Calculated properties

Task: estimate the DFT-LDA result for Ca-doped Sr5Ti4O13 (Ruddlesden-Popper phase, 4 Sr replaced per 2 formula units) (lowest-energy configuration located, stress-free, space-group symmetry C2221, ideal Ruddlesden-Popper axes with a ≤ b, clamped single domain at 0 K) (remark: the same calculation in r2SCAN+rVV10 missed its lab check; functionals disagree over twofold along one direction).
Answer: Tr(ε_static)/3 135, static κ along the a axis 179, static permittivity in the b direction 179 and zero-frequency relative permittivity for E ∥ c 45.4

Task: estimate the GGA-PBEsol result for tetragonal (P42/nmc) Hf0.5Zr0.5O2 with La on 12.5% of the cation sites and Mo on 6.25% of the cation sites (stress-free, one quasi-random Hf13Zr13La4Mo2O64 cell) (remark: the same calculation in r2SCAN+rVV10 missed its lab check; the tetragonal cell is distorted, and is tetragonal only on average).
Answer: mean static relative permittivity at constant strain 37.9, smallest principal value of ε_r^S (static) 24.8, ε_2^S (static, ε_1^S ≤ ε_2^S ≤ ε_3^S, principal values) 39.4 and maximum principal static dielectric constant, strain-clamped 49.4

Q: What does r2SCAN+rVV10 with PBEsol's Born charges and ε∞ give for perovskite SrZrO3 with 1 substitutional Ca_Zr and 1 V_O in 8 formula units (lowest-energy configuration found, zero stress, space group P1, pseudocubic axes a ≤ b ≤ c, single-domain response at 0 K and constant strain) (remark: this method missed its lab check; the cell is polar, so this may be a frozen ferroelectric's response)?
A: The Tr(ε_static)/3 is 34.7, the static κ along the a axis is 37.7, the static permittivity in the b direction is 35.3 and the zero-frequency relative permittivity for E ∥ c is 31.2.

Task: estimate the DFT-LDA result for HfO2:Ho (Pca2₁, 6.25% cation-site substitution, 1.56% of O sites vacant for charge balance) (zero pressure, one Hf30Ho2O63 SQS).
Answer: mean static relative permittivity at constant strain 21.2, static dielectric constant along the long a axis at fixed strain 18.9, κ along b (static, fixed strain) 22.9 and static dielectric constant along the polar c axis at fixed strain 21.7

Q: What does HSE give for carbon-doped Hf0.5Zr0.5O2, monoclinic P21/c polymorph, 1.56% anion-site substitution, 1.56% of O sites vacant as compensation (zero pressure, one Hf16Zr16CO62 SQS)?
A: The mean static relative permittivity at constant strain is 18.1, the smallest principal value of ε_r^S (static) is 15.7, the ε_2^S (static, ε_1^S ≤ ε_2^S ≤ ε_3^S, principal values) is 18.8 and the maximum principal static dielectric constant, strain-clamped is 19.8.

Task: estimate the GGA-PBEsol result for a (111) superlattice of perovskite SrZrO3 and BaZrO3 (1 and 1 cation planes in turn, stress-free, space group Pmn21, pseudocubic axes a ≤ b ≤ c, single domain at 0 K and fixed strain) (remark: not checked against measurements; the cell is polar, so this may be a frozen ferroelectric's response).
Answer: Tr(ε_static)/3 42.6, out-of-plane static dielectric constant 46.1, static κ along the a axis 43.1, static permittivity in the b direction 42.4 and zero-frequency relative permittivity for E ∥ c 42.4

Task: estimate the GGA-PBEsol result for (Mg, Sb) co-doped rutile TiO2 with 4 Mg and 8 Sb on Ti sites in 12 formula units (lowest-energy ordering found, stress-free, P42/mnm symmetry, axes from the undistorted rutile structure (a ≤ b), single-domain clamped crystal at 0 K) (remark: the same calculation in r2SCAN+rVV10 missed its lab check; undoped rutile TiO2 comes out much too soft).
Answer: Tr(ε_static)/3 11.1, static κ along the a axis 11.9, static permittivity in the b direction 11.9 and zero-frequency relative permittivity for E ∥ c 9.50

Task: estimate the DFT-LDA result for monoclinic (P21/c) Hf0.5Zr0.5O2 with Y on 6.25% of the cation sites and Cl on 3.12% of the anion sites (stress-free, one quasi-random Hf15Zr15Y2O62Cl2 cell).
Answer: mean static relative permittivity at constant strain 18.7, smallest principal value of ε_r^S (static) 15.8, ε_2^S (static, ε_1^S ≤ ε_2^S ≤ ε_3^S, principal values) 19.6 and maximum principal static dielectric constant, strain-clamped 20.9

Q: What does r²SCAN give for P21/c HfO2 with 3.12% of the cations replaced by Si and 3.12% by Ce (zero pressure, one Hf30SiCeO64 SQS)?
A: The mean static relative permittivity at constant strain is 18.0, the smallest principal value of ε_r^S (static) is 15.2, the ε_2^S (static, ε_1^S ≤ ε_2^S ≤ ε_3^S, principal values) is 18.2 and the maximum principal static dielectric constant, strain-clamped is 20.6.

Q: What does GGA-PBEsol give for monoclinic HfO2 of space group P21/c doped with La at a 12.5% cation-site fraction and F at a 6.25% anion-site fraction (zero pressure, one Hf28La4O60F4 SQS)?
A: The mean static relative permittivity at constant strain is 19.4, the smallest principal value of ε_r^S (static) is 17.3, the ε_2^S (static, ε_1^S ≤ ε_2^S ≤ ε_3^S, principal values) is 19.1 and the maximum principal static dielectric constant, strain-clamped is 21.8.